Calculated properties

Q: What does PBEsol give for Ba2 Cd1 O3 (space group #71)?
A: The minimum optical phonon frequency ω_min at the Γ point (imaginary modes negative) is -135.2 1/cm.